First-principles data

[r2SCAN+rVV10 with HSE06 band edges] Pm-3m HoHg(110)/Pm-3m CsHgF3(110) Schottky contact (remark: this method failed a lab check: a barrier's change between two metals on one substrate; 4f levels left out): electron injection barrier = 0.14 eV, hole injection barrier = 2.19 eV
[r2SCAN+rVV10 with HSE06 band edges] 1L-GaSe contacted by Pd(111) (remark: this method failed a lab check: a barrier's change between two contacts, against spectra): electron injection barrier = 1.218 eV, hole injection barrier = 1.77 eV